Cu (#225), pair of substitutional silicon (replacing copper) and interstitial nitrogen atoms, supercell: 108 sites, separation: 1.73 Å, shared host neighbors: none, Cu neighbors of N: 5
functional: DFT (r2SCAN)
relaxation volume change ΔV_rel on pairing: -0.3 Å^3
largest displacement among the host lattice atoms: 0.13 angstrom
QTAIM atomic charge q(Si): 0.98 e
shortest silicon-copper distance: 2.34 angstrom
offset Δr(Si) from the lattice site: 0.36 angstrom
QTAIM atomic charge q(N): -1.63 e